DFT results

cubic RuK2Br6 (space group Fm-3m) by PBEsol → bulk modulus B0 16 GPa